Computed values

| compound | system | functional | remark | result |
|---|---|---|---|---|
| amorphous In-Ga-Zn-O (In:Ga:Zn = 4:2:3) | O atom (bonded to 1 In, 1 Ga and 1 Zn; to 2 In and 1 Ga without the defect; 3.79 Å from the defect) at an O vacancy (charge +2; the missing O was bonded to 2 In, 1 Ga and 1 Zn; nearest metals In at 2.0 Å, Zn at 2.3 Å, Ga at 2.3 Å, In at 2.7 Å and In at 3.4 Å) | r2SCAN meta-GGA | such values missed their lab check; a learned potential made the glass; the structure isn't a minimum in HSE06 | quadrupole coupling C_Q of ¹⁷O -3.30 MHz; field-gradient asymmetry η 0.36 |
| InGaZnO4 with an amorphous structure | O atom (bonded to 2 In, 1 Ga and 1 Zn; 2.99 Å from the defect) at an O vacancy holding two H (charge +2; as one H on metal and a hydroxyl; the missing O was bonded to 3 In and 1 Zn; nearest metals Zn at 1.7 Å, In at 2.2 Å, In at 2.3 Å, In at 2.5 Å and Zn at 3.0 Å) | LAK on r2SCAN geometries | such values missed their lab check; a learned potential made the glass | quadrupole coupling C_Q of ¹⁷O 2.88 MHz |
| amorphous In-Ga-Zn oxide (In:Ga:Zn = 2:1:2) | O atom (bonded to 3 In; 2.96 Å from the defect) at an O vacancy holding two H (charge +2; as one H on metal and a hydroxyl; the missing O was bonded to 3 In and 1 Ga; nearest metals Ga at 1.8 Å, In at 2.3 Å, In at 2.5 Å, In at 2.5 Å and Ga at 3.6 Å) | r2SCAN meta-GGA | such values missed their lab check; a learned potential made the glass | quadrupole coupling C_Q of ¹⁷O 5.50 MHz; field-gradient asymmetry η 0.83 |
| indium gallium oxide (amorphous, 1 In per 2 Ga) | O atom (bonded to 2 In and 2 Ga; 3.42 Å from the defect) at an O vacancy holding one H (charge -1; as H on metal; the missing O was bonded to 4 In; nearest metals In at 2.0 Å, In at 2.1 Å, In at 2.2 Å, In at 2.8 Å and Ga at 3.3 Å) | r2SCAN meta-GGA | such values missed their lab check; a learned potential made the glass; metals trap two of the electrons, and in HSE06 such forms are almost never as stable as charge +1 | quadrupole coupling C_Q of ¹⁷O 3.12 MHz; field-gradient asymmetry η 0.81 |
| amorphous In-Ga-Zn-O (In:Ga:Zn = 4:1:1) | O atom (bonded to 2 In and 1 Ga at 1.79 to 2.10 Å), pristine structure from quench run 2 | LAK on r2SCAN geometries | such values missed their lab check; a learned potential made the glass | quadrupole coupling C_Q of ¹⁷O 4.99 MHz |
| amorphous In-Ga-Zn-O (In:Ga:Zn = 1:3:2) | O atom (bonded to 2 Ga and 1 Zn; 2.50 Å from the defect) at interstitial H (charge -1; as H on metal; nearest metals Ga at 1.6 Å, Zn at 1.8 Å, Ga at 3.0 Å, Ga at 3.3 Å and Zn at 3.4 Å) | r2SCAN meta-GGA | such values missed their lab check; a learned potential made the glass; usually not the lowest form at this charge | quadrupole coupling C_Q of ¹⁷O 5.16 MHz; field-gradient asymmetry η 0.46 |
| amorphous In-Ga-Zn-O (In:Ga:Zn = 1:1:4) | O atom (bonded to 2 In and 2 Zn; 3.07 Å from the defect) at an O vacancy holding two H (charge +2; as one H on metal and a hydroxyl; the missing O was bonded to 2 Ga and 1 Zn; nearest metals Ga at 1.8 Å, Zn at 1.9 Å, Ga at 2.0 Å, Ga at 3.2 Å and Ga at 3.4 Å) | HSE06 on r2SCAN geometries | such values missed their lab check; a learned potential made the glass | quadrupole coupling C_Q of ¹⁷O 3.12 MHz |
| amorphous In-Ga-Zn-O (In:Ga:Zn = 2:1:1) | O atom (bonded to 1 In and 2 Ga; 3.89 Å from the defect) at an O vacancy (charge +2; the missing O was bonded to 2 Ga and 1 Zn; nearest metals Zn at 2.0 Å, Ga at 2.2 Å, Ga at 2.3 Å, Ga at 2.5 Å and Ga at 3.3 Å) | r2SCAN meta-GGA | such values missed their lab check; a learned potential made the glass; the sign means little, as η is near 1 | quadrupole coupling C_Q of ¹⁷O 4.89 MHz; field-gradient asymmetry η 0.92 |
| amorphous In-Ga-Zn-O (In:Ga:Zn = 1:2:1) | O atom (bonded to 2 In and 1 Ga; 3.23 Å from the defect) at interstitial H (charge -1; as H on metal; nearest metals In at 1.8 Å, In at 2.6 Å, In at 3.2 Å, In at 3.4 Å and Ga at 3.4 Å) | r2SCAN meta-GGA | such values missed their lab check; a learned potential made the glass; usually not the lowest form at this charge | quadrupole coupling C_Q of ¹⁷O 4.08 MHz; field-gradient asymmetry η 0.36 |
| indium zinc oxide (amorphous, 1 In per 1 Zn) | O atom (bonded to 3 In and 1 Zn; 3.02 Å from the defect) at interstitial H (charge -1; as a hydroxyl; nearest metals In at 2.6 Å, In at 2.7 Å, In at 2.7 Å, Zn at 2.9 Å and Zn at 3.1 Å) | HSE06 on r2SCAN geometries | such values missed their lab check; a learned potential made the glass; metals trap two of the electrons, and in HSE06 such forms are almost never as stable as charge +1; includes a lasting rearrangement of the glass | quadrupole coupling C_Q of ¹⁷O -2.03 MHz |
| amorphous In-Ga-Zn oxide (In:Ga:Zn = 5:1:6) | O atom (bonded to 2 In and 2 Zn; 3.15 Å from the defect) at interstitial H (charge -1; as H on metal; nearest metals Zn at 1.9 Å, In at 2.0 Å, In at 2.2 Å, Zn at 3.2 Å and Ga at 3.3 Å) | LAK on r2SCAN geometries | such values missed their lab check; a learned potential made the glass; usually not the lowest form at this charge | quadrupole coupling C_Q of ¹⁷O -1.96 MHz |
| amorphous In-Ga-Zn-O (In:Ga:Zn = 1:3:6) | O atom (bonded to 1 Ga and 3 Zn; 3.79 Å from the defect) at interstitial H (charge -1; as a hydroxyl; nearest metals Zn at 2.4 Å, Zn at 2.4 Å, In at 2.6 Å, Zn at 2.7 Å and Zn at 2.7 Å) | r2SCAN meta-GGA | such values missed their lab check; a learned potential made the glass; metals trap two of the electrons, and in HSE06 such forms are almost never as stable as charge +1; the sign means little, as η is near 1 | quadrupole coupling C_Q of ¹⁷O 2.09 MHz; field-gradient asymmetry η 0.93 |
| amorphous In-Ga-Zn-O (In:Ga:Zn = 2:2:1) | O atom (bonded to 1 In and 2 Ga at 1.83 to 2.06 Å), pristine structure from quench run 4 | LAK on r2SCAN geometries | such values missed their lab check; a learned potential made the glass | quadrupole coupling C_Q of ¹⁷O 4.95 MHz |
| amorphous In-Ga-Zn oxide (In:Ga:Zn = 1:1:2) | O atom (bonded to 2 Ga and 1 Zn; 2.62 Å from the defect) at interstitial H (charge -1; as a hydroxyl; nearest metals Zn at 2.5 Å, Zn at 2.6 Å, Ga at 2.9 Å, In at 3.4 Å and Ga at 3.5 Å) | r2SCAN meta-GGA | such values missed their lab check; a learned potential made the glass; metals trap two of the electrons, and in HSE06 such forms are almost never as stable as charge +1 | quadrupole coupling C_Q of ¹⁷O -4.28 MHz; field-gradient asymmetry η 0.52 |
| amorphous In-Ga-Zn-O (In:Ga:Zn = 10:1:1) | O atom (bonded to 4 In; to 3 In without the defect; 2.72 Å from the defect) at an O vacancy holding two H (charge +2; as one H on metal and a hydroxyl; the missing O was bonded to 3 In and 1 Zn; nearest metals In at 1.9 Å, In at 2.3 Å, Zn at 2.6 Å, In at 2.8 Å and In at 3.4 Å) | LAK on r2SCAN geometries | such values missed their lab check; a learned potential made the glass | quadrupole coupling C_Q of ¹⁷O -2.26 MHz |
| amorphous In-Ga-Zn-O (In:Ga:Zn = 3:1:1) | O atom (bonded to 3 In and 1 Zn; 3.16 Å from the defect) at an O vacancy (charge +2; the missing O was bonded to 2 In and 1 Zn; nearest metals In at 2.6 Å, In at 2.6 Å, Zn at 2.9 Å, Ga at 3.1 Å and In at 3.5 Å) | LAK on r2SCAN geometries | such values missed their lab check; a learned potential made the glass; includes a lasting rearrangement of the glass | quadrupole coupling C_Q of ¹⁷O 1.33 MHz |